Calculated properties

- short-circuited TaN(111)/Pca2_1-Hf0.5Zr0.5O2(001)/TaN(111) heterostructure with each electrode terminated by its Ta plane, 8 cation planes thick, ordered alloy, rock-salt TaN strained to fit the film, abrupt single-domain model, polarization counted from cubic fluorite, with 1/2 O removed and 1/2 N added for each outermost cation at its top interface, polarized away from the top interface: PBEsol on r2SCAN+rVV10 geometries (remark: not checked against measurements; an electrode reconstructed; an electrode reconstructed in the reference capacitor) top-interface n-type SBH change from its stoichiometric value 0.33 eV
- outward diffusion of O at the Mo/Si-terminated tetragonal MoSi2(110) surface, 1.9 O atoms/nm², from its most stable site up to 2.15 Å deep to that on the surface: rev-vdW-DF2 + harmonic transition-state theory (remark: not checked against measurements; a host atom moved far off its site; almost no barrier, so only a formal rate) common logarithm of the first-order rate constant (s⁻¹) at 200 °C 12.9, common logarithm of the first-order rate constant (s⁻¹) at 300 °C 12.9, common logarithm of the first-order rate constant (s⁻¹) at 400 °C 12.9
- bixbyite In2O3 [Ia-3], Ga on In's site next to N on O's site, charge +3, spin 1, on the In site with 6 O at a mean 2.19 Å, about C1 symmetry, nucleus: O with 1 N at 1.25 Å and 2 In at 2.44 to 2.48 Å, 1.25 Å from the atom with the most spin: r2SCAN on HSE06 geometries (remark: the ground state is unsure; in a test radical the isotropic part was over 25% off the all-electron value) isotropic ¹⁷O HFCC -41.7 MHz, ¹⁷O anisotropic HFCC A_aniso (A∥ = A_iso + 2A_aniso) 27.7 MHz
- polar orthorhombic (Pca21) HfO2 with La on 3.12% of the cation sites and V on 3.12% of the cation sites, stress-free, one quasi-random Hf30LaVO64 cell: HSE06 (remark: not checked against measurements) calculated bandgap (counting any defect levels) 3.40 eV
- VOCl3 + SiH2Cl2 → VO(SiHCl2)Cl2 + HCl silylation transition state in the gas phase, singlet path: ωB97X-D3(BJ) distance between the V and Cl atoms of the bond being broken 2.43 angstrom, bond order (Mayer) of the V–Cl bond undergoing cleavage 0.62, distance between the H and Si atoms of the bond being broken 1.98 angstrom, bond order (Mayer) of the H–Si bond undergoing cleavage 0.13, length of the forming V–Si bond 2.61 angstrom, Mayer bond order of the forming V-Si bond 0.70
- Al3Cu2 [P-3m1], unsupported 0.43-nm-thick nanosheet with (10-10) faces, made, 4 atomic layers, both faces Al-terminated, 300 K, current along [0001]: r²SCAN (remark: not checked against measurements) ballistic conductance per unit width at E − EF = -0.2 eV 3.62 G₀/nm, ballistic conductance per unit width at E − EF = -0.1 eV 4.24 G₀/nm, ballistic conductance per unit width at E − EF = +0.1 eV 4.19 G₀/nm, ballistic conductance per unit width at E − EF = +0.2 eV 3.95 G₀/nm
- In-Zn-O in the amorphous phase (In:Zn at. ratio 1:1), O atom (bonded to 1 In and 2 Zn; 2.68 Å from the defect) at an O vacancy (charge +2; the missing O was bonded to 4 In; nearest metals In at 1.7 Å, In at 2.5 Å, In at 2.7 Å, In at 2.7 Å and Zn at 3.5 Å): r²SCAN (remark: such values missed their lab check; a learned potential made the glass; the structure isn't a minimum in HSE06) ¹⁷O NMR quadrupolar coupling parameter C_Q 1.83 MHz, EFG asymmetry parameter η 0.34
- baddeleyite-type hafnium dioxide, Ca-H pair (Ca_{Hf}–H_{i}), charge -1: r²SCAN (remark: such values missed their lab check, which had only other elements) ΔEB(Hf 4f) w.r.t. perfect bulk (initial-state approx., 1 atom, 3.0 Å from defect center) -0.32 eV, ΔEB(Hf 4f) w.r.t. perfect bulk (initial-state approx., 1 atom, 3.1 Å from defect center) -0.02 eV, ΔEB(Hf 4f) w.r.t. perfect bulk (initial-state approx., 1 atom, 3.3 Å from defect center) -0.16 eV, ΔEB(Hf 4f) w.r.t. perfect bulk (initial-state approx., 1 atom, 3.7 Å from defect center) -0.38 eV, ΔEB(Hf 4f) w.r.t. perfect bulk (initial-state approx., 1 atom, 3.8 Å from defect center) -0.11 eV
- β-Ga2O3 [C2/m], Te on O's site, charge +1, spin 1/2, on the O site with 3 Ga at a mean 1.91 Å, about Cs symmetry, nucleus: O with 4 Ga at 1.87 to 2.14 Å, 3.09 Å from the atom with the most spin: DD-PBE0 on HSE06 geometries (remark: this charge is never the stable one) isotropic ¹⁷O HFCC -14.5 MHz, ¹⁷O anisotropic HFCC A_aniso (A∥ = A_iso + 2A_aniso) -3.60 MHz, electric quadrupole interaction constant eQV_zz/h of O-17 -1.84 MHz, net unpaired spin inside the atomic Voronoi polyhedron 0.021 electrons
- reaction Ni(iPr-amd)2(g) + 2 SiH4(g) → NiSi2(s) + 2 CH3CH(CH3)NCHCH3(g) + 2 CH3CN(g) + C2H4(g) + 5 H2(g), iPr-amd: N,N'-diisopropylacetamidinate: rev-vdW-DF2 (remark: this method missed its lab check, putting depositions too far uphill) reaction energy (electronic) 1.78 eV, Gibbs reaction energy at 200 °C, all gases at 1 bar each -3.88 eV, Gibbs reaction energy at 300 °C, all gases at 1 bar each -4.90 eV, Gibbs reaction energy at 400 °C, all gases at 1 bar each -5.93 eV
- monoclinic zirconium oxide, substitutional Pd impurity at the Zr site, net spin 1 μB at charge -1 and 0 μB at charge -2, in a metastable form at charge -1: DD-r2SCAN (remark: the carrier changes its orbital on the way; the host also self-traps holes; from an extrapolated curve; such barriers missed their lab check, and real ones can be far lower) classical barrier for hole capture at charge state -2 (configuration-coordinate diagram) 0.43 eV
- encounter complex for gas-phase conversion of GeCl3CH3 and Al(CH3)3 into GeCl2(CH3)2 and Al(CH3)2Cl by ligand exchange, singlet: PBE0-D3(BJ)//ωB97X-D3(BJ) (remark: not checked against measurements) H − H(separated reactants) at 298 K -28.1 kJ mol⁻¹
- AlY [Cmcm], anti-site disordering, long-range order parameter 0.75, where 1 is ordered and 0 random: LDA on PBEsol geometries (remark: even the perfect host changes shape in PBEsol, so it may not keep this structure; the lattice partly rebuilt itself on relaxing; a cell changed shape, which a film might not allow) electronic density of states at the Fermi energy, N(EF) 0.93 states/(eV atom), ΔE per atom with respect to the ideal crystal 0.089 eV/atom
- magnesia (MgO) [Fm-3m], B-B pair (B_{Mg}–B_{Mg}), charge +2, Ci symmetry, atom: one of the defect's two B, with 3 O and 3 Mg as neighbours: r²SCAN highest local vibrational mode (LVM) frequency with only this atom allowed to move 1058 cm^-1, Einstein-oscillator wavenumber ν̃_E for one atom vibrating along its second-stiffest axis in an otherwise rigid lattice 979 cm^-1, lowest principal Einstein frequency of the atom with the rest of the lattice held fixed 659 cm^-1
- amorphous SiO2 with 2.1 OSiMe3 and 2.1 OH per nm², C atom (in C5H9N2, which has no bond to the surface; bonded to 3 H and N; C-N 1.45 Å) of reacted 1,3-dimethylimidazol-2-ylidene (turned into C5H9N2 (with H from the slab, with no bond to the surface)), coverage 0.69 per nm²: r2SCAN ΔSCF on r2SCAN+rVV10 geometries (remark: its lab check passed, but had no case like this; one small patch, and a learned potential made the glass; the surface is metastable, as it has a lower form; other products may be lower) C 1s BE (vs. E_vac of the adsorbate-free surface, one-point calibration to experiment) 292.35 eV
- C [Fd-3m], Pt on C's site, charge -2, spin 1, about C3v symmetry, nucleus: C with 4 C at 1.52 to 1.55 Å, 3.94 Å from the atom with the most spin, mean of 6 alike: HSE06 (remark: the ground state is unsure) isotropic ¹³C hyperfine coupling constant 22.3 MHz, axial component b of the carbon-13 hyperfine tensor (A∥ = a + 2b) 1.53 MHz, net unpaired spin inside the atomic Voronoi polyhedron 0.028 electrons, local s-channel spin population (PAW-sphere projection) 0.006 electrons, atomic p spin population ρp (PAW sphere) 0.015 electrons
- loss of one H atom from adsorbed SiH3OCH(CH3)2 to the Si/Ti-terminated Ti5Si3(0001) surface, leaving SiH2OCH(CH3)2* and H*: harmonic transition-state theory on r2SCAN+rVV10//rev-vdW-DF2 (remark: the same calculation in rev-vdW-DF2 missed its lab check on barriers; the saddle has no imaginary mode on a rigid slab; run without spin, with rev-vdW-DF2's change with spin added; the program warned about an electronic state; the barrier may be too low, as DFT didn't follow the whole path; it probably has a faster way to split; the saddle is mainly another motion than the bond's breaking) log10 of the reactive sticking probability at 300 °C 0.0
- Ti diffusion along the Σ5 (001) twist GB in fcc Rh: PBEsol (remark: the same calculation in r2SCAN missed its lab check; may depend on the cell's width) Em(Ti_i) along [310], interstitial or interstitialcy 0.71 eV, Em(Ti_i) along [-130], interstitial or interstitialcy 0.71 eV
- (010) facet of YF3, reaction Y(Me2amd)2* + F* + H(Me2amd)(g) → Y(Me2amd)3* + HF(g) (Me2amd = N,N'-dimethylacetamidinate) at a top Y atom (originally bonded to 8 F), 1.66 nm² cell: rev-vdW-DF2//r2SCAN+rVV10 (remark: not checked against measurements; a state may be metastable) reaction energy ΔE for taking up the ligand 2.24 eV
- gas-phase reaction Ta(NMe2)5 → Ta(NMe2)4 + NMe2: a collision-limit estimate on ωB97M-V//PBE0-D3(BJ) (remark: not checked against measurements) log10 of an upper bound on the high-pressure rate constant in s⁻¹ at 400 °C -0.6
- 3C-SiC [F-43m], B on C's site next to B on Si's site, 3C polytype, charge -1, spin 1/2, about C3v symmetry, nucleus: B with 3 C at 1.70 Å, part of the defect, 2.06 Å from the atom with the most spin: HSE06 ¹¹B quadrupolar coupling constant CQ 1.93 MHz, EFG asymmetry parameter η 0.00, net unpaired spin inside the atomic Voronoi polyhedron 0.222 electrons, local s-channel spin population (PAW-sphere projection) 0.008 electrons, atomic p spin population ρp (PAW sphere) 0.121 electrons
- In-Zn-O in the amorphous phase (In:Zn at. ratio 1:2), H atom (of a hydroxyl; nearest O at 0.972 and 2.23 Å; its O has Zn at 1.97 Å (which has 4 O), Zn at 2.13 Å (5 O), In at 2.41 Å (6 O)) at interstitial H (charge -1; as a hydroxyl; nearest metals Zn at 2.5 Å, Zn at 2.5 Å, In at 2.7 Å, In at 2.9 Å and Zn at 3.0 Å): r²SCAN (remark: such values missed their lab check, which had only other elements; a learned potential made the glass; it may ionize in a larger cell; metals trap two of the electrons, and in HSE06 such forms are almost never as stable as charge +1; includes a lasting rearrangement of the glass) ²H quadrupole coupling C_Q (eQV_zz/h) 0.281 MHz, EFG asymmetry parameter η 0.03
- amorphous In-Ga oxide (In:Ga = 1:1), O atom (bonded to 3 In; 3.82 Å from the defect) at an O vacancy holding one H (charge +1; as H on metal; the missing O was bonded to 1 In and 2 Ga; nearest metals Ga at 1.6 Å, In at 2.1 Å, Ga at 2.1 Å, In at 3.5 Å and Ga at 3.7 Å): LAK on r2SCAN geometries (remark: such values missed their lab check; a learned potential made the glass) ¹⁷O NMR quadrupolar coupling parameter C_Q 4.59 MHz
- regular Si–O bond, near-interface, SiO2 on GaN polar faces, 1.3 Å into the amorphous SiO2 from interface 1, the Ga face, (0001), of GaN against SiO2, total charge 0, reaction: Si-O + NH3 → Si-NH2 + H-O: HSE06 (remark: one path at one site in one model; the molecule starts bonded to another atom; not checked against measurements) forward activation energy 3.41 eV, ΔE = E_final − E_initial 0.36 eV
- GaF3(01-12) at its fivefold site, reaction Ga* + 3 F* + PEt3(g) → Ga vacancy + GaF3(PEt3)(g) at a top Ga atom (originally bonded to 5 F), 2.01 nm² cell: rev-vdW-DF2//r2SCAN+rVV10 (remark: not checked against measurements) ΔE_overall per atom removed 1.96 eV
- perovskite-phase BaTiO3 with 1 magnesium and 1 tungsten co-substituted for titanium in every 8 formula units, lowest arrangement found, stress-free, space group Cm, pseudocubic axes a ≤ b ≤ c, single domain at 0 K and fixed strain: LDA (remark: the same calculation in r2SCAN+rVV10 missed its lab check; the cell is polar, so this may be a frozen ferroelectric's response) ⟨εs⟩ 99.9, static dielectric constant along a 119, static dielectric constant along b 119, static k value in the c direction 61.5
- isolated slab with 5 metal-atom layers built from bulk P21/c Hf0.5Zr0.5O2 in the (111) orientation, Hf and Zr in alternate planes, with 1 × (3 O replaced by 2 N) on each face per 49 Å² cell: one-shot HSE06 on r2SCAN+rVV10 orbitals and geometries (remark: not checked against measurements) ionisation potential shift relative to the clean slab (measured from the bulk valence band maximum, averaged over the two faces) -0.64 eV
- Si2H6 on the (0001) face of ruthenium precovered by N,N′-dimethylacetamidinate at 3.1 per nm², 1.59 nm² cell, Me-amd: N,N'-dimethylacetamidinate: r2SCAN+rVV10//rev-vdW-DF2 (remark: a rough estimate, and no saddle) energy barrier for the molecule to penetrate the adlayer, relative to the gas phase 0.12 eV
- wurtzite gallium(III) nitride [P63mc], Fe-N pair (Fe_{Ga}–N_{i}), charge +2, spin 2, about C1 symmetry, nucleus: Ga with 4 N at 1.93 to 1.96 Å, 3.18 Å from the atom with the most spin: r2SCAN on HSE06 geometries (remark: may be spin-contaminated) ⁶⁹Ga quadrupole coupling constant -8.07 MHz, net unpaired spin inside the atomic Voronoi polyhedron 0.009 electrons
- the gas-phase ligand exchange Rh(hfac)(CO)2 + Si2H6 → RhH(CO)2 + CF3C(O)CHC(CF3)OSiH2SiH3, hfac: hexafluoroacetylacetonate: transition-state theory with Eckart tunneling on PBE0-D3(BJ)//ωB97X-D3(BJ) (remark: not checked against measurements) log₁₀ of the second-order rate constant (cm³ molecule⁻¹ s⁻¹) in the infinite-pressure limit at 100 °C -30.9, log₁₀ of the second-order rate constant (cm³ molecule⁻¹ s⁻¹) in the infinite-pressure limit at 200 °C -27.5, log₁₀ of the second-order rate constant (cm³ molecule⁻¹ s⁻¹) in the infinite-pressure limit at 300 °C -25.3, log₁₀ of the second-order rate constant (cm³ molecule⁻¹ s⁻¹) in the infinite-pressure limit at 400 °C -23.7
- Si-O• near SiO2/Si(001) (model 3), 5.3 Å into the amorphous SiO2 from interface 1, total charge 0, reaction: O-H + H′2 → O-H′ + HH′: HISS + transition-state theory with a kT/h prefactor (remark: one path at one site in one model; the same calculation in HSE06 missed its lab check) log10(kf/s⁻¹) with zero-point energy correction at 125 °C -24.7, log10(kf/s⁻¹) with zero-point energy correction at 400 °C -9.1
- CoSi [P213], free-standing 1.75 nm thick (100) film, 32 atomic layers, both faces Co/Si-terminated and cut 0.87 Å above the next Co/Si layer, with 5.2 F atoms/nm² adsorbed in an ordered layer on the top face, 300 K, current along the more conductive in-plane <100> axis, by projection on atomic spheres: r²SCAN (remark: magnetic here, unlike the bulk, perhaps spuriously; functionals differ widely on its moments) ballistic conductance projected onto layer 18 from the top (Si), normalised to the total 0.2 %, ballistic conductance projected onto layer 19 from the top (Si), normalised to the total 0.2 %, ballistic conductance projected onto layer 20 from the top (Co), normalised to the total 3.2 %, ballistic conductance projected onto layer 21 from the top (Co), normalised to the total 4.7 %, ballistic conductance projected onto layer 22 from the top (Si), normalised to the total 0.3 %, ballistic conductance projected onto layer 23 from the top (Si), normalised to the total 0.3 %